Calculations on Fe4SnSe3S2 [Cmcm] with r²SCAN+rVV10 yield a formation energy of -0.43 eV/atom.
Calculations on TaVGe2 [P21] with r2SCAN yield a formation energy of -0.26 eV/atom.